First-principles data

Crystal	Symmetry	Case	Functional	Remark	Result
AlN (aluminum nitride)	-	substitutional Ta impurity at the Al site (Ta_Al), overall spin moment 2 μB when the defect charge is 0, 3 μB when it is -1	HSE	-	mass-weighted atomic displacement between the relaxed 0 and -1 charge states 2.95 amu^½ Å; largest shift in atomic position between the relaxed 0 and -1 charge states 0.19 Å
Ge_W in a-W36Si14N50	-	arithmetic mean over sites	RPBE on r2SCAN geometries	not checked against measurements; a learned potential made the glass; some hops end in hardly any well; only 1 site gave a value; sites were chosen for an easy hop of the host's atom	difference in vacancy-mediated diffusion activation energy from W self-diffusion, taken as barrier difference less vacancy binding energy -0.96 eV
Ti2CN	I4_1/amd, No. 141	Cr diffusing by the vacancy mechanism, atomically ordered alloy, impurity substituting for titanium and paired with a vacant titanium site	r²SCAN	this method missed its lab check	E_a for diffusion at constant c_v 4.20 eV
first intermediate in the aqueous cleavage of the Si-Si bond of SiF3-Si(SiH3)(GeH3)2 (a cluster model of SiGe) by HF2⁻	-	3 further explicit waters, etchant at 1 mol/L, associative path; at this point: adduct	ωB97M-V/SMD//B3LYP-D4	-	Si–Si(leaving group) Wiberg bond index 0.86; IAO net charge q(Si) of the central atom 1.72 e; IAO charge q(Si) of the leaving atom -0.20 e
ZnO (zinc oxide)	-	complex formed by a substitutional Sn impurity at the Zn site and a substitutional F impurity at the O site (Sn_Zn–F_O), most favourable atomic arrangement for each defect charge	r²SCAN	the pair may not be bound; not checked against measurements	lowest eigenvalue of the elastic dipole tensor in charge state +3, with the Fermi level at the VBM (positive for lattice expansion) 18.4 eV; intermediate principal component of the defect elastic dipole in charge state +3, Fermi energy at the valence-band maximum, positive for a defect that expands the host 25.2 eV; P_max(q = +3, E_F = E_VBM), largest eigenvalue of the elastic dipole tensor (positive = expansion) 25.2 eV
diamond (111) slab with every top-layer C capped by a single H	-	band of the antisymmetric N-C stretch of CH3 bonded to N (mixed with the rock of CH3 bonded to N; 3 modes per cell) at the reacting site after the step C-H* + Hf(NMe2)4 → C-Hf(NMe2)3* + HNMe2, A_cell = 0.9 nm²	GGA-PBEsol	the product may have lower forms	intensity-weighted average harmonic wavenumber 1168 cm-1
zircon (ZrSiO4)	-	complex formed by an interstitial H atom and a substitutional F impurity at the O site (H_i–F_O), charge +1, spin 1/2, about C1 symmetry, nucleus: Si with 4 O at 1.60 to 1.73 Å, 3.11 Å from the atom with the most spin	DD-PBE0 on HSE06 geometries	this charge is never the stable one; the isotropic part lacks core polarization	²⁹Si Fermi contact term -1.49 MHz; axial component b of the ²⁹Si hyperfine tensor (A∥ = a + 2b) -0.35 MHz
aqueous-phase Si–N bond scission by H3PO4 + H3O⁺ in the SiCN model cluster Si(CH3)(NH2)2-NHSiH3	-	associative reaction path, 1 M etchant as a preformed complex, 3 added explicit waters	PBE0-D3(BJ)/SMD//B3LYP-D4	this method missed its lab check	Gibbs free energy of the product complex relative to the separated reactants at 25 °C -90.3 kJ/mol
alpha-cristobalite SiO2 (101) surface carrying 4.9 × 10¹⁴ single silanols/cm²	-	band of the O-H stretch of hydrogen-bonded OH bonded to Si (the higher in wavenumber of 2 such; one mode per cell) at the reacting site after the step Hf-O-H* + InMe3 → Hf-O-InMe2* + CH4 (earlier: HfCl4 binds at O-H and loses Cl as HCl, then H2O replaces the grafted group's Cl with OH, releasing HCl (three times)), A_cell = 1.6 nm²	rev-vdW-DF2	not checked against measurements; the product may have lower forms	infrared intensity per cell for polarization perpendicular to the surface 180 km/mol
zinc-blende Si0.5Ge0.5	-	complex formed by a substitutional P impurity at the Si site and a substitutional P impurity at the Ge site (P_Si–P_Ge), an ordered alloy, charge +1, spin 1/2, about C3v symmetry, nucleus: Si with 1 P at 2.30 Å and 3 Ge at 2.40 to 2.42 Å, 4.03 Å from the atom with the most spin, mean of 3 alike	HSE	the isotropic part lacks core polarization	²⁹Si Fermi contact term 7.52 MHz; axial component b of the ²⁹Si hyperfine tensor (A∥ = a + 2b) -0.71 MHz
MoBr4* on Si-terminated tetragonal MoSi2(112) with Br* preadsorbed at 6.5 nm⁻²	-	lateral cell area: 1.24 nm²	optB88-vdW//rev-vdW-DF2	the same calculation in rev-vdW-DF2 missed its lab check on clean surfaces; the surface itself rearranges; it may split as it lands; the layer has a lower arrangement that the search missed; it binds differently on the clean surface	coverage-induced change in adsorption energy from the clean surface (positive if weaker) 2.30 eV
Ti(OiPr)4 adsorbed on fluorinated bixbyite In2O3(111), with 3.4 bridging F per nm²	-	adsorbed without dissociation, 0.56/nm²	r2SCAN+rVV10	a bond of the surface opens	energy cost of deforming the surface to its adsorbed geometry 0.38 eV; adsorbate strain energy (distortion/interaction analysis) 0.83 eV; interaction term of the adsorption energy, with adsorbate and surface in their deformed geometries -4.13 eV; dispersion component of the adsorption energy from the nonlocal correlation functional -1.01 eV
bilayer of GaSe-type Ga2SSe (Se-Ga-Ga-S from the bottom) on GaS midway between AbbA BaaB and AbbA CbbC stacking	-	bottom-up stacking notation, uppercase anions, strained into a commensurate 1×1 cell	optB86b-vdW	not checked against measurements; sensitive to the choice of valence shells	relative stacking energy (reference: AbbA BaaB) 12.95 meV per unit cell; vertical separation between the closest atomic planes of neighboring layers 3.302 Å
Si occupying a Ru site at the coincidence-site-lattice Σ7 (321)[-111] symmetric tilt boundary in CsCl-type RuAl	-	solute swapped for a Ru atom 1.2 Å from the plane of the boundary, one per 1.00 nm² of boundary area	r²SCAN	not checked against measurements	E_seg relative to a substitutional site in bulk RuAl (negative if bound) -0.79 eV
monoclinic HfO2	P21/c	Ta on Hf's site next to interstitial N, charge -3, spin 1/2, about C1 symmetry, nucleus: Hf with 7 O at 2.04 to 2.24 Å, 3.48 Å from the atom with the most spin	r2SCAN on HSE06 geometries	-	local spin population from Voronoi analysis 0.008 electrons
indiffusion of atomic fluorine at the silicon/titanium-terminated TiSi(210) surface	-	axes b < c < a, the most weakly bound atom of an adsorbed layer of 5.1 F atoms/nm² (5 per cell), with the others left on the surface, from its most stable site up to 2.15 Å deep to that 2.15 to 4.3 Å deep	RPBE + harmonic transition-state theory on rescaled rev-vdW-DF2 geometries and vibrations	not checked against measurements	common logarithm of the first-order rate constant (s⁻¹) at 200 °C -1.8; common logarithm of the first-order rate constant (s⁻¹) at 300 °C 0.8; common logarithm of the first-order rate constant (s⁻¹) at 400 °C 2.6